HfNiBi (F-43m) (biaxial ε_∥ = -3%, (110) plane) was studied in DFT (r2SCAN), where its lowest Γ-point phonon frequency excluding acoustic modes (imaginary reported as negative) equals 127.5 cm^-1.
Within BLYP+U, KTiF5 (Immm) is found to have a lowest Γ-point phonon frequency excluding acoustic modes (imaginary reported as negative) of 39.22 cm^-1, a mean clamped-ion dielectric constant of 2.019 and an orientationally averaged refractive index in the long-wavelength limit of 1.421.